GGA-PBE predicts that Ta4Mo2RuCo [R-3m] (-1% biaxial strain in the (0001) plane) has a total magnetic moment per atom of 0.15 μB/atom. GGA-PBEsol gives ZrGeSi2O8 [C2] an average volume per atom of 16.9 A^3/atom. MACE-MPA-0 (machine-learned potential) gives CsCl-type LiHg an E_form of -0.37 eV atom⁻¹. As measured, it has a formation enthalpy of -88 kJ/mol. GGA-PBEsol predicts that ScGaP₂O₈ [P4̄] (under biaxial strain of -2% in the (001) plane) has a unit-cell parameter a of 5.068 Å, a unit-cell parameter c of 7.817 Å, a density ρ of 2.520 g/cc, an average nearest-neighbour interatomic distance of 1.600 Å, a minimum first-shell distance around Sc of 1.954 Å and a maximum first-shell bond length around scandium of 1.954 Å. PET-OMat-S (machine-learned potential) predicts that Fe4SnSi3 [R3] (remark: without LO-TO splitting) has a highest-frequency Γ mode without LO–TO splitting of 412 cm^-1. PBEsol+D3(BJ) predicts that In₂AlP₂As [P3m1] has a hole conductivity effective mass (directional harmonic mean) of 0.164 m_e. GGA-PBE predicts that an atomically thin sheet of ScSbSeTe₂ has an average nearest-neighbour interatomic distance of 2.807 Å, a thickness t measured between outermost atomic centres of 6.998 Å, a unit-cell parameter a of 4.095 Å, a length of lattice vector b of 7.333 Å and a mean distance between the scandium site and the 6 closest atoms of 2.890 Å. PW91 predicts that Al3NAs2 [I-4m2] has a Voigt–Reuss–Hill shear modulus of 47.69 GPa, a VRH Young's modulus of 121.0 GPa, a C11 of 166.9 GPa, a C12 of 44.52 GPa and a C13 of 64.87 GPa.